DFT results

When hafnium oxide (Pa-3) is calculated with DFT-PBEsol, the lowest optical phonon at the zone centre (negative if imaginary) is -147.4 cm⁻¹.
When AlZn2CaSi (I-4m2) is calculated with DFT-r2SCAN, the calculated band gap is 0.00 eV.
We ran DFT-PBEsol on MnZnGe (P4/nmm) (remark: not the ground state) and found that its volume is 14.1 Å³/atom.
When Al2Ga5As4Sb3 (R3m) is calculated with DFT-PBEsol, the elastic constant C44 is 31.11 GPa, the Poisson's ratio (Hill average) is 0.261, the Vickers hardness (empirical estimate) is 5.156 GPa, the longitudinal speed of sound in a polycrystal is 4.593 km/s, the transverse speed of sound in a polycrystal is 2.611 km/s and the elastic Debye temperature is 294.4 K.
When W2HgZn3O8 (P1) is calculated with DFT-HSE06, the energy of formation is -1.59 eV/atom.
When HgLi2SiSSe3 (Cm) is calculated with DFT-r2SCAN, the lowest optical phonon at the zone centre (negative if imaginary) is 40.91 cm⁻¹.
When HgZnPt2Hf2 (P-1) is calculated with DFT-r2SCAN, the volume is 17.9 Å³/atom.
When BaO2 (Immm) is calculated with vdW-DF2, the calculated smallest direct gap is 1.723 eV.
We ran optB88-vdW on HgGaSSe (R3m) (remark: doubtful: it includes the strain energy of another functional's geometry) and found that its energy of formation is -0.18 eV/atom.
When MoTiGeC3 (P3m1) (+1.6% biaxial strain in the (0001) plane, other dimensions held) is calculated with DFT-PBEsol (remark: without LO-TO splitting), the top optical phonon is 738 cm-1.
When ZrLi2K2Se4 (C222) is calculated with vdW-DF2, the energy of formation is -1.49 eV/atom.
When scheelite-type hafnium germanate (+2.4% biaxial strain in the (001) plane) is calculated with DFT-r2SCAN (remark: without LO-TO splitting), the top optical phonon is 761 cm-1.
We ran DD-PBE0+SOC on La3O4Cl (P4/mmm) and found that its calculated smallest direct gap is 4.913 eV.
We ran DFT-r2SCAN on In3PAs2 (Imm2) (remark: without LO-TO splitting) and found that its top optical phonon is 310 cm-1.
We ran DFT-HSE06 on NbSc4Te4 (C2/m) and found that its volume is 25.8 Å³/atom.
When YLu3Al4 (Im-3m) is calculated with DFT-HSE06, the calculated band gap is 0.00 eV.